First-principles data

CH2CHC(O)CHCHCHCH adsorbed on the Ni(111) surface | rev-vdW-DF2 (remark: close to its periodic image, so may depend on the cell's size) | minimum adsorbate–surface C–Ni distance 1.90 angstrom | minimum adsorbate–surface O–Ni distance 1.94 angstrom | maximum C–C bond distance in the adsorbate 1.47 angstrom | C-O bond length of the adsorbed species 1.32 angstrom
CH3C(CH)NCHCHNC(CH2)CH3 on Al/Ni-terminated NiAl(110) | rev-vdW-DF2 | minimum adsorbate–surface C–Ni distance 2.00 angstrom | minimum adsorbate–surface C–Al distance 2.13 angstrom | minimum adsorbate–surface N–Al distance 1.88 angstrom | maximum C–C bond distance in the adsorbate 1.50 angstrom | longest C–N bond in the adsorbed species 1.42 angstrom